DFT results

| formula | space group | case | method | remark | result |
|---|---|---|---|---|---|
| MgLaPd2Al | I-4m2 | - | HSE06 | - | wavenumber of the lowest-lying optical phonon at the Brillouin zone centre (negative if imaginary) 83.98 1/cm |
| InGaAl2O6 | R-3 | -1% uniaxial strain along [0001] | PET-OMAD-S (machine-learned potential) | - | elastic strain energy 0.786 meV atom⁻¹; applied uniaxial stress (σ > 0 for tension) -2.407 GPa |
| MoPd4 | R-3m | +1.5% equibiaxial strain in (0001), other strain components zero | PBEsol | without LO-TO splitting | ω_max(Γ) 238 1/cm |
| CdHgSeTe | R3m | biaxially strained by +2% in the (0001) plane | Stillinger-Weber (force field) | - | wavenumber of the lowest-lying optical phonon at the Brillouin zone centre (negative if imaginary) 32.88 1/cm |
| MoSi3C4 | P3m1 | - | PBEsol | - | density of electronic states g(E) within roughly 0.2 eV on either side of the Fermi level 0.171 states/eV per atom; Hill shear modulus 142.4 GPa; Young's modulus (Voigt–Reuss–Hill average) 352.7 GPa; C11 444.0 GPa; C12 135.8 GPa; C13 87.99 GPa |
| Sr2CdB2O6 | C2/m | - | G0W0+BSE | - | BSE refractive index at 589 nm 1.829 |
| ScHfP2 | P4/mmm | - | SevenNet-0 (machine-learned potential) | - | wavenumber of the lowest-lying optical phonon at the Brillouin zone centre (negative if imaginary) 90.98 1/cm |
| GaAl2As2Sb | Imm2 | biaxially strained by +3.6% in the (010) plane | PBEsol+D3(BJ) | - | elastic strain energy 26.83 meV atom⁻¹; ⟨σ∥⟩ (tension positive) 4.681 GPa |
| CaBe2PAs | I4mm | - | SevenNet-0 (machine-learned potential) | - | formation energy per atom -0.68 eV/atom |
| CaCdOSe | P6_3mc | - | PBEsol+D3 | - | V/N 20.3 Å³ per atom |
| V3Ge | P4/mmm | - | LDA | - | density of electronic states g(E) within roughly 0.2 eV on either side of the Fermi level 1.011 states/eV per atom; mean magnitude of the group velocity on the Fermi surface 2.212 10⁵ m/s |
| Rb2Cu2TeSe | Amm2 | - | r2SCAN | - | effective mass of electrons 0.35 m0 |
| MgCd4Te5 | I-4m2 | - | optB88-vdW | - | effective mass of electrons 0.08 m0 |
| NbRu2 | P6_3/mmc | - | PBEsol | - | ab-plane ρ × λ 5.651 10⁻¹⁶ Ω m²; ρ0 × λ (∥ c) 8.738 10⁻¹⁶ Ω m²; Poisson's ratio from the Hill-averaged bulk and shear moduli 0.373; longitudinal sound velocity vl (polycrystalline) 5.738 km/s; vt (polycrystal) 2.585 km/s; Debye temperature from elastic constants 354.5 K |
| Pb4O2F2IBr | Cmm2 | - | MS1 | - | theoretical VBM–CBM gap 2.46 eV |
| Ca3SeC3 | P-6m2 | +2% biaxial strain in the (0001) plane | PBEsol | - | theoretical lowest direct bandgap 1.857 eV |
| SrIn5Pd2 | Immm | - | r2SCAN | - | theoretical VBM–CBM gap 0.00 eV |
| NiAu | P4/nmm | under 4 GPa pressure | rMS-RPBEl | - | theoretical VBM–CBM gap 0.00 eV |
| chalcopyrite AgGaTe2 | - | - | HSE06 | without LO-TO splitting | ω_max(Γ) 204 1/cm |
| Ba2SrLa3Ca6 | I4mm | - | HSE06 | - | V/N 47.0 Å³ per atom |
| GaScAl2N4 | Cm | - | PBEsol | - | hole effective mass (harmonic mean over directions) 0.649 m0; Hill shear modulus 154.0 GPa; Young's modulus (Voigt–Reuss–Hill average) 378.8 GPa; frequency of the highest optical mode at Γ in the computed cell 708.6 1/cm; mixing energy relative to GaAl3N4 and GaSc3N4 in the C2/m structure 42.15 meV atom⁻¹; Poisson's ratio from the Hill-averaged bulk and shear moduli 0.230 |
| V3Al | P4/mmm | - | WC | without LO-TO splitting | ω_max(Γ) 333 1/cm |
| YAl3O6 | R3 | +2.25% uniaxial deformation along [0001] | BLYP | - | V/N 10.4 Å³ per atom |
| La3YO | Pm-3m | on the lattice of La3InO | PBEsol | - | λep 0.795; electron mean free path at 300 K 5.165 nm |
| Ti2TaGe | Fm-3m | - | MACE-MPA-0 (machine-learned potential) | without LO-TO splitting | ω_max(Γ) 266 1/cm |
| Zr3C2N | P-3m1 | - | PBEsol | - | B0 246 GPa |
| LaNiSb | P6_3/mmc | - | PBEsol | - | density of electronic states g(E) within roughly 0.2 eV on either side of the Fermi level 0.506 states/eV per atom; direction-averaged Drude plasma frequency 2.091 eV; ħω_p,ab 2.414 eV; Drude ħω_p (c-axis component) 1.207 eV; orientation-averaged ρλ product 42.12 10⁻¹⁶ Ω m²; ab-plane ρ × λ 33.20 10⁻¹⁶ Ω m² |
| MgZrO3 | Imma | - | DD-RSH-CAM | - | theoretical lowest direct bandgap 6.004 eV |
| Ag2In | Cm | - | r2SCAN | - | density of electronic states g(E) within roughly 0.2 eV on either side of the Fermi level 0.293 states/eV per atom |
| SrAuO2 | C2/m | - | r2SCAN | - | V/N 15.8 Å³ per atom |
| TiAs2O6Cl2 | P-3 | - | rVV10 | - | B0 15 GPa |
| K3AlP2 | Ibam | +1.6% biaxial strain in the (001) plane | DSH | - | theoretical lowest direct bandgap 1.912 eV |